Task: estimate the r2SCAN ΔSCF on r2SCAN+rVV10 geometries result for a surface Zr atom (bonded to 6 O, and to C of the adsorbate; 1.6 Å below the adsorbate-free surface's top heavy atom) beside intact adsorbed CO on hydroxylated monoclinic ZrO2(-111), with 4.5 bridging OH per nm² (coverage 0.75 per nm²) (remark: its lab check passed, but had no case like this; its calibration, in a metal, may not carry over; less sure for a transition metal in a compound).
Answer: binding energy Eb of the zirconium 3d5/2 level with respect to the vacuum level of the surface without adsorbates (calibrated to one measured line) 185.88 eV